Simulation summary

DFT-PBEsol gives an asymmetric 35.4° Σ27 (1 -4 1)/(-11 -4 5) CSL boundary containing Al in place of Ni in CsCl-type NiAl (lowest arrangement found, 1.92 antisite atoms per nm²) (remark: not checked against measurements) a mean energy of segregation per antisite defect from a substitutional lattice site in bulk NiAl (negative if exothermic) of -1.66 eV.